{"compound": "amorphous InGaZnO₄ with a low mass density of 4.75 g cm⁻³", "system": "O atom (bonded to 1 Ga and 2 Zn at 1.82 to 1.96 Å), pristine structure from quench run 5", "method": "r2SCAN meta-GGA", "remark": "such values missed their lab check; a learned potential made the glass", "¹⁷O quadrupole coupling constant (C_Q) [MHz]": -4.95, "η_Q": 0.81}
{"compound": "a-In–Ga–Zn–O with cation ratio In:Ga:Zn = 4:1:1", "system": "O atom (bonded to 3 In and 1 Ga at 2.09 to 2.30 Å), pristine structure from quench run 1", "method": "HSE06 on r²SCAN geometries", "remark": "such values missed their lab check; a learned potential made the glass; the sign means little, as η is near 1", "¹⁷O quadrupole coupling constant (C_Q) [MHz]": 3.69}
{"compound": "a-In–Ga–Zn–O with cation ratio In:Ga:Zn = 3:1:2", "system": "O atom (bonded to 3 In and 1 Zn; 3.35 Å from the defect) (the lower in coupling of 2 such) at interstitial H (charge -1; as a hydroxyl; nearest metals Zn at 2.4 Å, Zn at 2.4 Å, Zn at 2.5 Å, In at 2.8 Å and In at 2.9 Å)", "method": "HSE06 on r²SCAN geometries", "remark": "such values missed their lab check; a learned potential made the glass; metals trap two of the electrons, and in HSE06 such forms are almost never as stable as charge +1", "¹⁷O quadrupole coupling constant (C_Q) [MHz]": -3.13}
{"compound": "amorphous ternary oxide containing gallium and zinc in a mole ratio of 1 to 1", "system": "O atom (bonded to 1 Ga and 2 Zn; 2.84 Å from the defect) at an O vacancy holding one H (charge -1; as H on metal; the missing O was bonded to 3 Ga; nearest metals Ga at 1.8 Å, Ga at 1.9 Å, Ga at 2.3 Å, Zn at 3.1 Å and Zn at 3.2 Å)", "method": "r2SCAN meta-GGA", "remark": "such values missed their lab check; a learned potential made the glass; metals trap two of the electrons, and in HSE06 such forms are almost never as stable as charge +1", "¹⁷O quadrupole coupling constant (C_Q) [MHz]": 4.30, "η_Q": 0.82}
{"compound": "a-In–Ga–Zn–O with cation ratio In:Ga:Zn = 1:3:2", "system": "O atom (bonded to 1 In and 3 Zn; 3.56 Å from the defect) at interstitial H (charge -1; as a hydroxyl; nearest metals Ga at 2.4 Å, Zn at 2.5 Å, In at 3.1 Å, Ga at 3.4 Å and Zn at 3.7 Å)", "method": "HSE06 on r²SCAN geometries", "remark": "such values missed their lab check; a learned potential made the glass; it may ionize in a larger cell; metals trap two of the electrons, and in HSE06 such forms are almost never as stable as charge +1", "¹⁷O quadrupole coupling constant (C_Q) [MHz]": -3.04}
{"compound": "a-In–Ga–Zn–O with cation ratio In:Ga:Zn = 2:1:1", "system": "O atom (bonded to 2 In and 1 Ga; 2.14 Å from the defect) at interstitial H (charge -1; as a hydroxyl; nearest metals In at 2.4 Å, In at 2.6 Å, Zn at 2.6 Å, In at 2.6 Å and In at 3.3 Å)", "method": "LAK on r²SCAN geometries", "remark": "such values missed their lab check; a learned potential made the glass; it may ionize in a larger cell; metals trap two of the electrons, and in HSE06 such forms are almost never as stable as charge +1", "¹⁷O quadrupole coupling constant (C_Q) [MHz]": 4.26}
{"compound": "Ga₂O₃ with an amorphous structure", "system": "O atom (bonded to 3 Ga; 3.82 Å from the defect) at an O vacancy (charge +2; the missing O was bonded to 3 Ga; nearest metals Ga at 2.2 Å, Ga at 2.4 Å, Ga at 2.7 Å, Ga at 3.4 Å and Ga at 3.5 Å)", "method": "LAK on r²SCAN geometries", "remark": "such values missed their lab check; a learned potential made the glass", "¹⁷O quadrupole coupling constant (C_Q) [MHz]": 4.84}
{"compound": "a-In–Ga–Zn–O with cation ratio In:Ga:Zn = 1:4:1", "system": "O atom (bonded to 3 Ga at 1.85 to 1.94 Å), pristine structure from quench run 1", "method": "HSE06 on r²SCAN geometries", "remark": "such values missed their lab check; a learned potential made the glass", "¹⁷O quadrupole coupling constant (C_Q) [MHz]": 5.25}
{"compound": "amorphous ternary oxide containing indium and gallium in a mole ratio of 2 to 1", "system": "O atom (bonded to 2 In and 1 Ga; to 3 In without the defect; 3.73 Å from the defect) at interstitial H (charge +1; as a hydroxyl; nearest metals Ga at 2.3 Å, Ga at 2.5 Å, In at 2.7 Å, In at 3.1 Å and In at 3.3 Å)", "method": "HSE06 on r²SCAN geometries", "remark": "such values missed their lab check; a learned potential made the glass; includes a lasting rearrangement of the glass", "¹⁷O quadrupole coupling constant (C_Q) [MHz]": 5.53}
{"compound": "a-In–Ga–Zn–O with cation ratio In:Ga:Zn = 3:1:1", "system": "O atom (bonded to 2 In, 1 Ga and 1 Zn; 3.64 Å from the defect) at an O vacancy (charge +2; the missing O was bonded to 2 In, 1 Ga and 1 Zn; nearest metals Zn at 2.1 Å, In at 2.5 Å, In at 2.5 Å, Ga at 2.7 Å and In at 3.5 Å)", "method": "HSE06 on r²SCAN geometries", "remark": "such values missed their lab check; a learned potential made the glass; includes a lasting rearrangement of the glass", "¹⁷O quadrupole coupling constant (C_Q) [MHz]": -3.26}
{"compound": "amorphous In-Zn oxide (In:Zn = 2:1)", "system": "O atom (bonded to 4 In; to 3 In without the defect; 3.36 Å from the defect) at interstitial H (charge -1; as a hydroxyl; nearest metals In at 2.5 Å, Zn at 2.6 Å, In at 2.7 Å, In at 2.9 Å and In at 2.9 Å)", "method": "r2SCAN meta-GGA", "remark": "such values missed their lab check; a learned potential made the glass; it may ionize in a larger cell; metals trap two of the electrons, and in HSE06 such forms are almost never as stable as charge +1; includes a lasting rearrangement of the glass", "¹⁷O quadrupole coupling constant (C_Q) [MHz]": -3.07, "η_Q": 0.58}
{"compound": "In₂O₃ with an amorphous structure", "system": "O atom (bonded to 4 In; 3.84 Å from the defect) at an O vacancy holding two H (charge 0; as two H on metals; the missing O was bonded to 4 In; nearest metals In at 2.0 Å, In at 2.2 Å, In at 2.3 Å, In at 2.6 Å and In at 3.7 Å)", "method": "HSE06 on r²SCAN geometries", "remark": "such values missed their lab check; a learned potential made the glass", "¹⁷O quadrupole coupling constant (C_Q) [MHz]": -2.57}
{"compound": "amorphous ternary oxide containing indium and gallium in a mole ratio of 1 to 2", "system": "O atom (bonded to 3 Ga; 3.93 Å from the defect) at an O vacancy holding two H (charge +2; as one H on metal and a hydroxyl; the missing O was bonded to 4 Ga; nearest metals Ga at 1.8 Å, Ga at 2.0 Å, Ga at 2.2 Å, Ga at 2.2 Å and Ga at 3.3 Å)", "method": "r2SCAN meta-GGA", "remark": "such values missed their lab check; a learned potential made the glass", "¹⁷O quadrupole coupling constant (C_Q) [MHz]": 5.17, "η_Q": 0.32}
{"compound": "a-In–Ga–Zn–O with cation ratio In:Ga:Zn = 2:1:2", "system": "O atom (bonded to 3 In and 1 Zn at 1.97 to 2.32 Å), pristine structure from quench run 2", "method": "r2SCAN meta-GGA", "remark": "such values missed their lab check; a learned potential made the glass", "¹⁷O quadrupole coupling constant (C_Q) [MHz]": -1.13, "η_Q": 0.84}
{"compound": "amorphous ternary oxide containing gallium and zinc in a mole ratio of 5 to 1", "system": "O atom (neighbours Ga at 1.85 Å (which has 5 O), Ga at 1.89 Å (5 O), Ga at 1.89 Å (5 O); 3.82 Å from the defect) at an O vacancy holding one H (charge -1; as H on metal; the missing O was bonded to 2 Ga and 1 Zn; nearest metals Ga at 1.2 Å, Ga at 1.8 Å, Zn at 2.5 Å, Ga at 3.3 Å and Ga at 3.3 Å)", "method": "r2SCAN meta-GGA", "remark": "such values missed their lab check; a learned potential made the glass; metals trap two of the electrons, and in HSE06 such forms are almost never as stable as charge +1; the sign means little, as η is near 1", "¹⁷O quadrupole coupling constant (C_Q) [MHz]": 3.89, "η_Q": 0.93}
{"compound": "amorphous In-Ga-Zn oxide (In:Ga:Zn = 10:1:1)", "system": "O atom (bonded to 3 In and 1 Zn at 2.13 to 2.28 Å), defect-free, quenched sample 2", "method": "r2SCAN meta-GGA", "remark": "such values missed their lab check; a learned potential made the glass", "¹⁷O quadrupole coupling constant (C_Q) [MHz]": 4.42, "η_Q": 0.50}
{"compound": "amorphous In-Ga oxide (In:Ga = 3:1)", "system": "O atom (bonded to 4 In at 2.15 to 2.36 Å), defect-free, quenched sample 3", "method": "LAK on r²SCAN geometries", "remark": "such values missed their lab check; a learned potential made the glass", "¹⁷O quadrupole coupling constant (C_Q) [MHz]": 2.71}
{"compound": "a-In–Ga–Zn–O with cation ratio In:Ga:Zn = 4:2:3", "system": "O atom (bonded to 3 In; to 4 In without the defect; 2.94 Å from the defect) at interstitial H (charge -1; as a hydroxyl; nearest metals In at 2.6 Å, In at 2.8 Å, Zn at 2.8 Å, In at 2.9 Å and Zn at 3.0 Å)", "method": "HSE06 on r²SCAN geometries", "remark": "such values missed their lab check; a learned potential made the glass; it may ionize in a larger cell; metals trap two of the electrons, and in HSE06 such forms are almost never as stable as charge +1; the sign means little, as η is near 1", "¹⁷O quadrupole coupling constant (C_Q) [MHz]": 5.00}
{"compound": "a-In–Ga–Zn–O with cation ratio In:Ga:Zn = 1:1:4", "system": "O atom (bonded to 4 Zn; 3.64 Å from the defect) at an O vacancy holding one H (charge +1; as H on metal; the missing O was bonded to 4 Zn; nearest metals Zn at 2.1 Å, Zn at 2.3 Å, Zn at 2.4 Å, Zn at 2.6 Å and Zn at 3.3 Å)", "method": "LAK on r²SCAN geometries", "remark": "such values missed their lab check; a learned potential made the glass; includes a lasting rearrangement of the glass", "¹⁷O quadrupole coupling constant (C_Q) [MHz]": 1.14}
{"compound": "a-In–Ga–Zn–O with cation ratio In:Ga:Zn = 1:2:1", "system": "O atom (bonded to 1 In and 3 Zn; 3.28 Å from the defect) at an O vacancy holding one H (charge -1; as H on metal; the missing O was bonded to 1 In, 1 Ga and 1 Zn; nearest metals In at 2.0 Å, Zn at 2.1 Å, Ga at 2.6 Å, Ga at 3.2 Å and Zn at 3.5 Å)", "method": "r2SCAN meta-GGA", "remark": "such values missed their lab check; a learned potential made the glass; metals trap two of the electrons, and in HSE06 such forms are almost never as stable as charge +1; includes a lasting rearrangement of the glass", "¹⁷O quadrupole coupling constant (C_Q) [MHz]": -1.53, "η_Q": 0.11}
{"compound": "amorphous In-Ga-Zn oxide (In:Ga:Zn = 2:3:1)", "system": "O atom (bonded to 3 Ga and 1 Zn at 1.85 to 2.22 Å), defect-free, quenched sample 1", "method": "r²SCAN with semicore states", "remark": "such values missed their lab check; a learned potential made the glass", "¹⁷O quadrupole coupling constant (C_Q) [MHz]": 3.34}
{"compound": "amorphous ternary oxide containing indium and zinc in a mole ratio of 1 to 1", "system": "O atom (bonded to 2 In and 2 Zn; 3.27 Å from the defect) (the lower in coupling of 2 such) at an O vacancy holding one H (charge +1; as H on metal; the missing O was bonded to 3 In and 1 Zn; nearest metals In at 2.0 Å, In at 2.3 Å, In at 2.5 Å, Zn at 2.6 Å and Zn at 2.6 Å)", "method": "HSE06 on r²SCAN geometries", "remark": "such values missed their lab check; a learned potential made the glass; the sign means little, as η is near 1", "¹⁷O quadrupole coupling constant (C_Q) [MHz]": 1.83}